First-principles data

Calculations on a Si dopant on a P site in yavapaiite-type SrGeP2O8 (C2/m) (substituted fraction x = 1/8) with DD-RSH-CAM yield a calculated HOMO-LUMO gap of 5.744 eV, a M_tot per cell of 1 μB and a highest spin magnetic moment among all atomic sites of 0.773 μB.

With r2SCAN meta-GGA, we obtain for a neutral As-on-Sb antisite (site 1 of 3) in In5Ga3As5Sb3 (Cm) (calculated in a cell of 48 atoms) a calculated HOMO-LUMO gap of 0.000 eV.

With HSE06 hybrid DFT, we obtain for Sb substituting for Te (site 3 of 8) in W2MoVTe8 (P3m1) (1 in 24) (remark: doubtful: the moment doesn't fit the electron count, so bands are partly filled on this k-mesh) a calculated HOMO-LUMO gap of 0.000 eV, a M_tot per cell of 5 μB and a highest spin magnetic moment among all atomic sites of 1.927 μB.

With HSE06+D3(BJ), we obtain for a Be dopant on a Bi site (3-fold site) in laitakarite (Bi4Se3) (R-3m) (substituted fraction x = 1/16) a calculated HOMO-LUMO gap of 0.000 eV.

Calculations on a Mg dopant on a Na site in NaLi2CrO4 (I-42m) (substituted fraction x = 1/4) with M06-SX yield a calculated HOMO-LUMO gap of 0.139 eV, a M_tot per cell of 5 μB and a highest spin magnetic moment among all atomic sites of 1.605 μB.

With DFT-LDA, we obtain for a Mg dopant on a Si site (site 3 of 7) in 21R-SiC (14.3% Mg substitution) a calculated HOMO-LUMO gap of 0.000 eV.

With DFT-LDA, we obtain for a C dopant on a P site (site 1 of 4) in In2PAs (Cm) (substituted fraction x = 1/8) a calculated HOMO-LUMO gap of 0.000 eV.

Calculations on a neutral vacancy on the Co sublattice in MgCoF5 (C2/c) (calculated in a cell of 28 atoms) with DFT (PBEsol) (remark: not the ground state) yield a calculated HOMO-LUMO gap of 0.053 eV.

With LDA+U, we obtain for a Fe dopant on a Ge site in cristobalite-type GeO2 (P4_12_12) (substituted fraction x = 1/8) a calculated HOMO-LUMO gap of 0.910 eV.

With DD-PBE0, we obtain for AgCd2TlS4 (I-42m) a calculated HOMO-LUMO gap of 1.010 eV.

With AM05, we obtain for Ga7As5Sb2 (P1) a calculated HOMO-LUMO gap of 0.016 eV.

Calculations on a Cd dopant on an Al site (site 1 of 2) in ScInAl2N4 (Pmm2) (substituted fraction x = 1/8) with M08-HX yield a calculated HOMO-LUMO gap of 0.000 eV.

Calculations on a Sb dopant on a Bi site (6-fold site) in pilsenite (Bi4Te3) (R-3m) (3.57% Sb substitution) with DFT (PBEsol) yield a calculated HOMO-LUMO gap of 0.000 eV.

Calculations on neutral interstitial N in Ga5AlN6 (C222) (calculated in a cell of 24 atoms) with DD-r2SCANH yield a calculated HOMO-LUMO gap of 2.665 eV, a M_tot per cell of 1 μB and a highest spin magnetic moment among all atomic sites of 0.415 μB.

With r2SCAN meta-GGA, we obtain for a neutral Hf vacancy in rutile HfO2 (P42/mnm) (24-atom cell) a calculated HOMO-LUMO gap of 0.000 eV.

Calculations on beta-As2Te3 (R-3m) with DFT-LDA yield a calculated HOMO-LUMO gap of 0.170 eV.

Calculations on a Ti dopant on an Al site in chalcopyrite CuAlS2 (I-42d) (substituted fraction x = 1/8) with HSE06 hybrid DFT yield a calculated HOMO-LUMO gap of 2.096 eV, a M_tot per cell of 1 μB and a highest spin magnetic moment among all atomic sites of 0.843 μB.

Calculations on a Cl dopant on a F site (site 2 of 3) in CrF5 (C2/c) (substituted fraction x = 1/30) with HSE06 hybrid DFT yield a calculated HOMO-LUMO gap of 1.492 eV, a M_tot per cell of 6 μB and a highest spin magnetic moment among all atomic sites of 1.492 μB.

Calculations on a neutral vacancy on the Mo sublattice in V2WMoTe8 (P3m1) (calculated in a cell of 48 atoms) with rVV10 (remark: doubtful: the cell isn't fully relaxed) yield a calculated HOMO-LUMO gap of 0.000 eV.

With DFT (PBEsol), we obtain for a Co dopant on a Mn site in Rb2MnSe2 (Ibam) (substituted fraction x = 1/6) (remark: not the ground state) a calculated HOMO-LUMO gap of 0.099 eV.

Calculations on a Sb dopant on a Se site (site 3 of 3) in Hf3Sn2S7Se3 (P3m1) (substituted fraction x = 1/9) with rVV10 yield a calculated HOMO-LUMO gap of 0.000 eV.

With SG4, we obtain for L12 Pd3Sn a calculated HOMO-LUMO gap of 0.000 eV.

Calculations on a neutral Se-on-Bi antisite in MnBi2Se4 (I41/amd) (28-atom cell) with r2SCAN meta-GGA yield a calculated HOMO-LUMO gap of 0.029 eV.

With DD-RSH-CAM, we obtain for P substituting for Se in Hf2SnS4Se2 (P-3m1) (1 in 8) a calculated HOMO-LUMO gap of 0.000 eV.